With GGA-PBE, we obtain for a V_O^0 center (site 5 of 6) in K3TaNb2O9 (space group P4mm, tetragonal) (30-site supercell) (remark: doubtful: the moment doesn't fit the electron count, so bands are partly filled on this k-mesh) a computed maximum gap around the Fermi energy of 1.111 eV and a computed E_gap (HOMO-LUMO) of 0.000 eV.

Calculations on a V_Ta^0 center in potassium tantalate (space group P4/mmm, tetragonal) ((001)-oriented, in-plane biaxial strain of -1%, supercell size 30 atoms) with HSE03 yield a computed maximum gap around the Fermi energy of 2.119 eV, a computed E_gap (HOMO-LUMO) of 0.000 eV, a total magnetic moment per cell of 5 μ_B and a highest spin magnetic moment among all atomic sites of 0.724 μ_B. In the lab, KTaO3 (Pm-3m) shows a band gap of 3.5 eV (n-type).

Calculations on a Zr_Hf^0 center in HZO (space group Pc, monoclinic) (24-site supercell) with HSEsol yield a computed maximum gap around the Fermi energy of 5.565 eV and a computed E_gap (HOMO-LUMO) of 5.565 eV.

With PBE0, we obtain for a V_Se^0 center (site 2 of 3) in HfSSe (space group P3m1, trigonal) (36-site supercell) (remark: doubtful: the k-mesh, or the interpolation on it, may be too coarse) a computed maximum gap around the Fermi energy of 0.838 eV, a computed E_gap (HOMO-LUMO) of 0.838 eV, a total magnetic moment per cell of 0.000 μ_B and a highest spin magnetic moment among all atomic sites of 0.002 μ_B.

Calculations on an In_Cd center in PbCdI4 (space group P3m1, trigonal) (1 in every 4 substituted) with HSE yield a computed maximum gap around the Fermi energy of 0.914 eV and a computed E_gap (HOMO-LUMO) of 0.000 eV.

Calculations on Sn substituting for Si in Ge3Si (space group C2/m) (1 in 12) with DFT-LDA yield a computed maximum gap around the Fermi energy of 0.207 eV and a computed E_gap (HOMO-LUMO) of 0.207 eV.

With r²SCAN, we obtain for InAlN2 (space group P3m1, trigonal) a computed maximum gap around the Fermi energy of 0.969 eV and a computed E_gap (HOMO-LUMO) of 0.969 eV. When Al0.5In0.5N (alloy, wurtzite, P63mc) is measured, the optical gap is 2.56 eV (film, sputtered on sapphire, degenerate n-type 10^20-10^21 cm-3, Burstein-Moss shifted).

Calculations on a Bi_Mn^0 center (next to 4 Cl and 2 S) in MnBiS2Cl (space group C2/m, monoclinic) (30-site supercell) with HSE (remark: doubtful: the moment doesn't fit the electron count, so bands are partly filled on this k-mesh) yield a computed maximum gap around the Fermi energy of 1.097 eV, a computed E_gap (HOMO-LUMO) of 0.000 eV, a total magnetic moment per cell of 25.5 μ_B and a highest spin magnetic moment among all atomic sites of 4.526 μ_B.